First-principles data

The (201) surface of α-BaZr(PO4)2 (space group C2/m) was studied in r²SCAN+rVV10, where its surface energy σ equals 0.9 J/m2.

Within DFT-r2SCAN, the (131) surface of GdGaSn2 (space group Cmcm) is found to have a surface energy σ of 0.8 J/m2.

Au5Tl(10-10) surface (space group P6/mmm) was studied in DFT-r2SCAN, where its surface energy σ equals 0.7 J/m2.

The (10-14) surface of KScO2 (space group R-3m) was studied in DFT-r2SCAN, where its surface energy σ equals 0.6 J/m2.

In3CrF6(010) surface (space group Pnnm) was studied in r²SCAN+U, where its surface energy σ equals 0.2 J/m2.

CaIn(211) surface (space group Pm-3m) was studied in DFT-r2SCAN, where its surface energy σ equals 0.7 J/m2.

The (221) surface of Ca3GaN (space group Pm-3m) was studied in DFT-r2SCAN, where its surface energy σ equals 0.8 J/m2.

GaPSe2S2(001) surface (space group P222) was studied in DFT-r2SCAN, where its surface energy σ equals 0.0 J/m2.

Rb2KAlO3(021) surface (space group C2/m) was studied in DFT-r2SCAN, where its surface energy σ equals 0.4 J/m2.

Within r²SCAN+rVV10, RbK2Ag3Sb2(0001) surface (space group R-3m) is found to have a surface energy σ of 0.3 J/m2.

Within DFT-r2SCAN, the (100) surface of MgCu2-type SrAl2 (space group Fd-3m) is found to have a surface energy σ of 0.8 J/m2.

Within DFT-r2SCAN, Sr2H3I(0001) surface (space group P-3m1) (remark: may be polar) is found to have a surface energy σ of 1.1 J/m2.